Calculations on the recoil ejection of SiF(OH) from the surface of α-cristobalite SiO$_2$(101), 4.9 nm⁻² F, + 0.6 nm⁻² HF (kick along the outward normal to the group SiF(OH) as a whole, which has 2 Si-O bonds to the surface and whose Si lies 1.47 Å below the highest atom, 1.63 nm² cell at 0 K, one trajectory after a recoil of 17.18 eV, the departing fragment being the kicked atoms with any ligands that hung on them, less any that have broken away) with r2SCAN molecular dynamics yield a greatest force pulling the departing fragment back of 9.54 eV/Å and a rise of the departing fragment at the greatest force of 1.00 Å.
Calculations on the recoil ejection of HfBr from the surface of initially bare amorphous HfO2, then modified (O replaced by 2 Br: 0.8 per nm²) (kick along the outward normal to the group HfBr as a whole with ligands that it shared with its neighbours, which has 5 Hf-O and 1 Br-Hf bonds to the surface and whose Hf lies 1.65 Å below the highest atom, 1.19 nm² cell at 0 K, one trajectory after a recoil of 20.77 eV, the departing fragment being the kicked atoms with any ligands that hung on them, less any that have broken away) with r2SCAN molecular dynamics (remark: a learned potential made the glass) yield a greatest force pulling the departing fragment back of 6.30 eV/Å and a rise of the departing fragment at the greatest force of 2.77 Å.